Computed values

r2SCAN gives monoclinic Ga$_{3}$CuNiCo (space group P2/m) a ρ of 7.63 g/cm³, a decomposition energy (negative if stable) of 42 meV/atom, a cohesive energy (E$_{coh}$) of 3.86 eV atom⁻¹ and a density of states at the Fermi level of 0.45 per eV per atom.

r2SCAN gives orthorhombic CdMg$_{2}$ (space group Cmcm) a ρ of 4.18 g/cm³, a decomposition energy (negative if stable) of 16 meV/atom, a cohesive energy (E$_{coh}$) of 1.57 eV atom⁻¹ and a density of states at the Fermi level of 0.30 per eV per atom.